DFT results

ZrAg5 (P4/mmm)
functional: PBEsol
R at 589 nm: 73.82 %
refractive index at 589 nm: 1.403
imaginary refractive index (589 nm): 3.957
imaginary refractive index (193 nm): 1.522

KBiSn2O6 (R3)
functional: HSE06+BSE
R at 589 nm: 15.99 %
refractive index at 589 nm: 2.333